| compound | case | theory | remark | reaction energy with each species adsorbed separately [eV] |
|---|---|---|---|---|
| CH3N_ads → CH3_ads + N_ads on aluminum-terminated Ni2Al3(10-11) | - | optB88-vdW//rev-vdW-DF2 | not checked against measurements | -1.22 |
| CH4(ads) → CH3(ads) + H(ads) on Si-terminated Mo3Si(110) at a CH3 precoverage of 7.4 nm⁻² | slab cell with a surface area of 1.35 nm² | RPBE//rev-vdW-DF2 | not checked against measurements; the layer rearranges into a lower form than its reference; the layer has a lower arrangement that the search missed | 1.58 |
| the reaction MoOCl4* → MoCl4* + O* on Mo/Si-terminated tetragonal MoSi2(110) | - | r2SCAN+rVV10//rev-vdW-DF2 | this method puts whole depositions too far uphill | -1.09 |
| loss of one H atom from adsorbed CCOH to the Al/Ru-terminated RuAl(110) surface, leaving CCO* and H* | - | optB88-vdW//rev-vdW-DF2 | not checked against measurements | -0.83 |